Simulation summary

[HISS] diamond cubic silicon (space group Fd-3m), selenium–boron complex (SeSi–BSi), total magnetic moment 0 μB for q = +1 and 1 μB for q = 0 (remark: such barriers missed their lab check, and real ones can be far lower): electron capture barrier from Marcus theory (initial charge state +1) = 0.38 eV